Computed values

[r2SCAN+rVV10] rearranged surface-fluorinated wz-ZnO(10-10) slab bearing F, with HF adsorbed at an areal density of 6.0 nm⁻², lateral cell area of 1.34 nm² (remark: a rebuilt layer, which a real surface needn't reach; from a provisional projection): initial-state average ICOHP of the back bonds to Zn left unbroken, for surface O that gains 1 added H neighbours = -2.09 eV, mean ICOHP of the intact O–Zn back bonds after modification, for surface O bonded to 1 added H = -1.83 eV